DFT results

crystal	space group	theory	mass per unit volume [g/cc]	ΔE vs. competing phases [meV atom⁻¹]	cohesive energy (E$_{coh}$) [eV atom⁻¹]
CaHg(CO$_3$)$_2$	R$\bar{3}$	r²SCAN	4.88	-4	5.21